DFT-r2SCAN predicts that Cs2Ge4O7 (P-3m1) has a volume of 18.8 Å³/atom.
r²SCAN+rVV10 predicts that triclinic C₁₄H₃₀CuN₈O₂S₂ (No. 2) has a volume of 8.6 Å³/atom.
DFT-r2SCAN predicts that monoclinic Hf₂Pd₄Au₃ (No. 12) has a volume of 16.6 Å³/atom.
DFT-r2SCAN gives orthorhombic AuSe₂ (No. 28) a volume of 23.8 Å³/atom.
DFT-r2SCAN predicts that tetragonal Ti₃NiRh₂ (No. 123) has a volume of 14.3 Å³/atom.
DFT-r2SCAN gives Rh2MnAl (P4/mmm) a volume of 13.6 Å³/atom.
DFT-r2SCAN gives hexagonal Ba₂Co₁₂Si₇ (No. 174) a volume of 13.5 Å³/atom.
DFT-r2SCAN predicts that rhombohedral La₃Rh₈Au (No. 166) has a volume of 18.4 Å³/atom.